DFT-PBEsol gives Cr4Zn2CP [P-3m1, #164] an elastic tensor component C13 of 132.2 GPa, an elastic tensor component C33 of 338.7 GPa, an elastic tensor component C44 of 101.0 GPa, an isotropic Poisson ratio (VRH) of 0.263, a longitudinal wave speed c_L in a polycrystal of 6.746 km s⁻¹ and an isotropic aggregate V_S of 3.827 km s⁻¹.
DFT-PBEsol predicts that Mg4Zn2S3Te3 [P3m1] has an elastic tensor component C13 of 30.83 GPa, an elastic tensor component C33 of 81.35 GPa, an elastic tensor component C44 of 13.22 GPa, an isotropic Poisson ratio (VRH) of 0.341, a longitudinal wave speed c_L in a polycrystal of 4.407 km s⁻¹ and an isotropic aggregate V_S of 2.166 km s⁻¹.
DFT-PBEsol predicts that Ti2C [P-3m1, #164] has an elastic tensor component C13 of 48.79 GPa, an elastic tensor component C33 of 261.5 GPa, an elastic tensor component C44 of 25.88 GPa and an isotropic Poisson ratio (VRH) of 0.300.
DFT-r2SCAN predicts that Al5As4P [I-4] has an elastic tensor component C13 of 58.19 GPa, an elastic tensor component C33 of 121.5 GPa, an elastic tensor component C44 of 60.24 GPa, an isotropic Poisson ratio (VRH) of 0.255, an empirical Vickers hardness estimate of 7.026 GPa and a longitudinal wave speed c_L in a polycrystal of 6.393 km s⁻¹.
DFT-r2SCAN predicts that UPS [P4/nmm, #129] has an elastic tensor component C13 of 52.04 GPa, an elastic tensor component C33 of 154.4 GPa, an elastic tensor component C44 of 58.43 GPa, a maximum local spin moment of 2.216 μB, an isotropic Poisson ratio (VRH) of 0.227 and a longitudinal wave speed c_L in a polycrystal of 4.596 km s⁻¹. Experiment gives it an ordered moment of 1.6 μB (ZrSiS type, for U).
GFN1-xTB (tight binding) gives MoS2 [R-3m] (on the lattice of NbS2) an elastic tensor component C13 of 66.14 GPa, an elastic tensor component C33 of 236.2 GPa, an elastic tensor component C44 of 23.78 GPa and an isotropic Poisson ratio (VRH) of 0.314.
rVV10 predicts that V5CuFe4 [P4/mmm, #123] has an elastic tensor component C13 of 185.7 GPa, an elastic tensor component C33 of 251.6 GPa, an elastic tensor component C44 of 84.21 GPa, a maximum local spin moment of 0.856 μB, a MAE (positive for easy axis) of 0.004 meV/atom and a magnetocrystalline anisotropy energy density (positive for an easy axis) of 0.048 MJ/m³.
PBEsol+SOC gives MgTaOs2 [P4/mmm] an elastic tensor component C13 of 142.5 GPa, an elastic tensor component C33 of 276.4 GPa, an elastic tensor component C44 of 113.4 GPa, an isotropic Poisson ratio (VRH) of 0.280, a longitudinal wave speed c_L in a polycrystal of 4.721 km s⁻¹ and an isotropic aggregate V_S of 2.611 km s⁻¹.
DFT-PBEsol predicts that RbMg4Bi3 [P4/mmm] has an elastic tensor component C13 of 10.95 GPa, an elastic tensor component C33 of 32.37 GPa, an elastic tensor component C44 of 7.40 GPa, an isotropic Poisson ratio (VRH) of 0.270, a longitudinal wave speed c_L in a polycrystal of 2.701 km s⁻¹ and an isotropic aggregate V_S of 1.517 km s⁻¹.
DFT-PBEsol predicts that EuCu4P3 [P4/mmm] has an elastic tensor component C13 of 92.66 GPa, an elastic tensor component C33 of 186.5 GPa, an elastic tensor component C44 of 72.11 GPa, a maximum local spin moment of 6.657 μB, an isotropic Poisson ratio (VRH) of 0.287 and a longitudinal wave speed c_L in a polycrystal of 5.298 km s⁻¹.
r²SCAN+D3(BJ) gives ScSbSeTe2 [R3m] an elastic tensor component C13 of 17.76 GPa, an elastic tensor component C33 of 50.44 GPa, an elastic tensor component C44 of 20.48 GPa and an isotropic Poisson ratio (VRH) of 0.234.
DFT-PBEsol gives PtGe [P63/mmc, #194] an elastic tensor component C13 of 117.1 GPa, an elastic tensor component C33 of 363.9 GPa, an elastic tensor component C44 of 59.08 GPa, an isotropic Poisson ratio (VRH) of 0.371, a longitudinal wave speed c_L in a polycrystal of 4.223 km s⁻¹ and an isotropic aggregate V_S of 1.913 km s⁻¹.
DFT-PBEsol gives Mn4FeIr3 [I4/mmm, #139] an elastic tensor component C13 of 223.6 GPa, an elastic tensor component C33 of 309.8 GPa, an elastic tensor component C44 of 168.9 GPa, a maximum local spin moment of 2.972 μB, an isotropic Poisson ratio (VRH) of 0.324 and a longitudinal wave speed c_L in a polycrystal of 5.263 km s⁻¹.
DFT-r2SCAN predicts that InCoS2 [R-3m, #166] has an elastic tensor component C13 of 32.04 GPa, an elastic tensor component C33 of 139.1 GPa, an elastic tensor component C44 of 23.71 GPa, an isotropic Poisson ratio (VRH) of 0.308, a longitudinal wave speed c_L in a polycrystal of 4.694 km s⁻¹ and an isotropic aggregate V_S of 2.471 km s⁻¹.
DFT-r2SCAN gives LaInSeTe [R3m, #160] an elastic tensor component C13 of 18.51 GPa, an elastic tensor component C33 of 38.82 GPa, an elastic tensor component C44 of 17.97 GPa, an isotropic Poisson ratio (VRH) of 0.261, a longitudinal wave speed c_L in a polycrystal of 3.007 km s⁻¹ and an isotropic aggregate V_S of 1.711 km s⁻¹.
DFT-PBEsol gives PtAl [P63/mmc, #194] an elastic tensor component C13 of 108.7 GPa, an elastic tensor component C33 of 386.1 GPa, an elastic tensor component C44 of 85.59 GPa and an isotropic Poisson ratio (VRH) of 0.394.
DFT-PBEsol gives ZrTiPd2Si2 [P-4m2] an elastic tensor component C13 of 126.5 GPa, an elastic tensor component C33 of 212.4 GPa, an elastic tensor component C44 of 77.97 GPa, an isotropic Poisson ratio (VRH) of 0.323, a longitudinal wave speed c_L in a polycrystal of 6.049 km s⁻¹ and an isotropic aggregate V_S of 3.090 km s⁻¹.
r²SCAN+rVV10 predicts that Pb3CdSe4 [R-3m, #166] has an elastic tensor component C13 of 45.81 GPa, an elastic tensor component C33 of 83.56 GPa, an elastic tensor component C44 of 32.90 GPa, an isotropic Poisson ratio (VRH) of 0.316, a longitudinal wave speed c_L in a polycrystal of 3.379 km s⁻¹ and an isotropic aggregate V_S of 1.752 km s⁻¹.
DFT-r2SCAN gives V2CrMo [P4/mmm, #123] an elastic tensor component C13 of 155.6 GPa, an elastic tensor component C33 of 388.4 GPa, an elastic tensor component C44 of 32.20 GPa, an isotropic Poisson ratio (VRH) of 0.388, a longitudinal wave speed c_L in a polycrystal of 6.279 km s⁻¹ and an isotropic aggregate V_S of 2.688 km s⁻¹.
DFT-r2SCAN predicts that GaB2NP2 [P3m1, #156] has an elastic tensor component C13 of 52.57 GPa, an elastic tensor component C33 of 418.9 GPa, an elastic tensor component C44 of 116.5 GPa, an isotropic Poisson ratio (VRH) of 0.175, an empirical Vickers hardness estimate of 21.31 GPa and a longitudinal wave speed c_L in a polycrystal of 9.541 km s⁻¹.
r²SCAN+D3(BJ) gives VMo3S7Se [P3m1] an elastic tensor component C13 of 10.41 GPa, an elastic tensor component C33 of 52.26 GPa, an elastic tensor component C44 of 15.30 GPa, a maximum local spin moment of 0.955 μB and an isotropic Poisson ratio (VRH) of 0.225.
DFT-PBEsol predicts that CrRhPd6 [P4/mmm, #123] (remark: not the ground state; doubtful) has an elastic tensor component C13 of 166.8 GPa, an elastic tensor component C33 of 259.6 GPa, an elastic tensor component C44 of 108.5 GPa, a maximum local spin moment of 2.853 μB, an isotropic Poisson ratio (VRH) of 0.328 and a longitudinal wave speed c_L in a polycrystal of 5.137 km s⁻¹.
DFT-r2SCAN gives CsK3S2 [P-4m2, #115] an elastic tensor component C13 of 11.78 GPa, an elastic tensor component C33 of 31.71 GPa, an elastic tensor component C44 of 4.41 GPa, an isotropic Poisson ratio (VRH) of 0.340, a longitudinal wave speed c_L in a polycrystal of 3.413 km s⁻¹ and an isotropic aggregate V_S of 1.681 km s⁻¹.
DFT-PBEsol gives La3Au3Bi2AsH3 [R3, #146] an elastic tensor component C13 of 48.49 GPa, an elastic tensor component C33 of 92.07 GPa, an elastic tensor component C44 of 47.13 GPa, an isotropic Poisson ratio (VRH) of 0.280, a longitudinal wave speed c_L in a polycrystal of 3.531 km s⁻¹ and an isotropic aggregate V_S of 1.953 km s⁻¹.
DFT-PBEsol gives LaFe4Al8 [I4/mmm, #139] (at p = 5 GPa) an elastic tensor component C13 of 65.47 GPa, an elastic tensor component C33 of 316.0 GPa, an elastic tensor component C44 of 78.82 GPa, a maximum local spin moment of 1.421 μB, an isotropic Poisson ratio (VRH) of 0.228 and a longitudinal wave speed c_L in a polycrystal of 7.252 km s⁻¹.
DFT-HSE06 predicts that SrMoFeP2 [I-4m2, #119] has an elastic tensor component C13 of 54.54 GPa, an elastic tensor component C33 of 109.7 GPa, an elastic tensor component C44 of 23.43 GPa, a maximum local spin moment of 2.823 μB, an isotropic Poisson ratio (VRH) of 0.305 and a longitudinal wave speed c_L in a polycrystal of 5.067 km s⁻¹.
DFT-r2SCAN predicts that Co3Pt4Cu5 [P3m1, #156] (lattice fixed to that of Co3Ag4Cu5) has an elastic tensor component C13 of 97.41 GPa, an elastic tensor component C33 of 245.2 GPa, an elastic tensor component C44 of 27.29 GPa, a maximum local spin moment of 2.126 μB, an isotropic Poisson ratio (VRH) of 0.350 and a longitudinal wave speed c_L in a polycrystal of 4.303 km s⁻¹.
DFT-r2SCAN predicts that Fe5Ga [P4/mmm, #123] has an elastic tensor component C13 of 127.5 GPa, an elastic tensor component C33 of 223.3 GPa, an elastic tensor component C44 of 87.77 GPa, a maximum local spin moment of 2.884 μB and an isotropic Poisson ratio (VRH) of 0.338.
rVV10 predicts that Fe6Co [R-3m, #166] has an elastic tensor component C13 of 110.3 GPa, an elastic tensor component C33 of 326.7 GPa, an elastic tensor component C44 of 80.50 GPa, a maximum local spin moment of 2.533 μB, a MAE (positive for easy axis) of 0.002 meV/atom and a magnetocrystalline anisotropy energy density (positive for an easy axis) of 0.034 MJ/m³.
DFT-PBEsol gives Sr2CdH6 [P-3m1, #164] (lattice fixed to that of Sr2MgH6) an elastic tensor component C13 of 35.00 GPa, an elastic tensor component C33 of 111.7 GPa, an elastic tensor component C44 of 46.15 GPa, an isotropic Poisson ratio (VRH) of 0.225, a longitudinal wave speed c_L in a polycrystal of 4.903 km s⁻¹ and an isotropic aggregate V_S of 2.922 km s⁻¹.
DFT-HSE06 predicts that V2NbCo3 [P4/mmm, #123] (remark: doubtful: it relaxed to a cell whose proportions differ from the given one's by over 8%) has an elastic tensor component C13 of 121.2 GPa, an elastic tensor component C33 of 292.7 GPa, an elastic tensor component C44 of 117.5 GPa, a maximum local spin moment of 1.867 μB, an isotropic Poisson ratio (VRH) of 0.261 and a longitudinal wave speed c_L in a polycrystal of 6.320 km s⁻¹.
DFT-r2SCAN gives La2Se2HF [P-6m2, #187] an elastic tensor component C13 of 42.50 GPa, an elastic tensor component C33 of 121.2 GPa, an elastic tensor component C44 of 48.27 GPa, an isotropic Poisson ratio (VRH) of 0.250, a longitudinal wave speed c_L in a polycrystal of 4.847 km s⁻¹ and an isotropic aggregate V_S of 2.797 km s⁻¹.